{"formula": "calcium tin nitride Ca3Sn2N2", "sg": "I4/mmm", "xc": "r2SCAN meta-GGA", "elastic constant (C11) [GPa]": 115, "elastic constant (C12) [GPa]": 28.9, "elastic constant (C13) [GPa]": 42.1, "elastic constant (C33) [GPa]": 155, "elastic constant (C44) [GPa]": 49.6, "elastic constant (C66) [GPa]": 46.1}
{"formula": "Zn2P4O12·8H2O", "sg": "P-1", "xc": "r2SCAN meta-GGA", "volume [Å³/atom]": 9.6}
{"formula": "neptunium manganese silicide NpMn2Si2", "sg": "I4/mmm", "xc": "r2SCAN meta-GGA", "colour CIELAB (L*)": 76, "colour CIELAB (a*)": -1, "colour CIELAB (b*)": 5, "colour CIELAB (C*)": 5}
{"formula": "Cs2NpO10S2", "sg": "P21/c", "xc": "r2SCAN+U", "other spins edge below the valence band top [eV]": 0.04, "other spins edge above the conduction band bottom [eV]": 0.40}
{"formula": "C21H14O5", "sg": "P-1", "xc": "r2SCAN+rVV10 shifted to the HSE06 gap", "refractive index at 589 nm (at 33° from a)": 1.58, "refractive index at 589 nm (at 32° from c)": 2.04, "refractive index at 589 nm (at 54° from b)": 2.29}
{"formula": "V6NiRu", "sg": "Pm-3", "xc": "r2SCAN meta-GGA", "permittivity at 633 nm (ε1)": -11, "permittivity at 633 nm (ε2)": 35}
{"formula": "Ta-W-Mo compound TaWMo", "sg": "I4mm", "xc": "r2SCAN meta-GGA", "states at the Fermi level per eV per atom of its element (Ta 5d)": 0.29, "states at the Fermi level per eV per atom of its element (W 5d)": 0.26, "states at the Fermi level per eV per atom of its element (Mo 4d)": 0.24}
{"formula": "indium aluminum fluoride InAlF4", "sg": "C2/c", "xc": "r2SCAN meta-GGA", "bulk modulus [GPa]": 46}
{"formula": "Ca2Ir2In", "sg": "C2/c", "xc": "r2SCAN meta-GGA", "reflectance (450 nm) [%]": 46, "reflectance (550 nm) [%]": 46, "reflectance (633 nm) [%]": 46, "reflectance (650 nm) [%]": 45}
{"formula": "PrPbO2Cl", "sg": "P21/m", "xc": "r2SCAN shifted to the HSE06 gap", "remark": "4f levels left out", "onset of direct absorption at 1 per μm [eV]": 4.30, "calculated onset above band gap [eV]": 0.23, "onset of direct absorption at 10 per μm [eV]": 4.92, "direct absorption at 589 nm [per μm]": 0.00, "efficiency of an ideal solar cell 0.5 μm thick by direct absorption [%]": 0.0}
{"formula": "calcium phosphide Ca5P3", "sg": "Pnma", "xc": "r2SCAN+rVV10 shifted to the HSE06 gap", "refractive index at 589 nm (along a)": 2.82, "refractive index at 589 nm (along b)": 3.25, "refractive index at 589 nm (along c)": 2.94}
{"formula": "platinum boride Pt3B", "sg": "P2221", "xc": "r2SCAN meta-GGA", "mean Bader basin volume (Pt) [Å³]": 16.5, "mean Bader basin volume (B) [Å³]": 5.6}
{"formula": "Na3La2PaS6", "sg": "C2/m", "xc": "r2SCAN meta-GGA", "formation energy [eV/atom]": -1.97}
{"formula": "La2YSe3", "sg": "Fddd", "xc": "r2SCAN+rVV10", "formation energy [eV/atom]": -2.19}
{"formula": "La8PdGe5", "sg": "I-4", "xc": "r2SCAN meta-GGA", "states at the Fermi level per eV per atom of its element (La 5d)": 0.45, "states at the Fermi level per eV per atom of its element (La 4f)": 0.033, "states at the Fermi level per eV per atom of its element (Pd 4d)": 0.038, "states at the Fermi level per eV per atom of its element (Ge 4s)": 0.006, "states at the Fermi level per eV per atom of its element (Ge 4p)": 0.083}
{"formula": "scandium ruthenium indium carbide Sc2RuInC", "sg": "P4/mmm", "xc": "r2SCAN meta-GGA", "mean Bader basin volume (Sc) [Å³]": 10.9, "mean Bader basin volume (Ru) [Å³]": 21.3, "mean Bader basin volume (In) [Å³]": 27.6, "mean Bader basin volume (C) [Å³]": 12.4}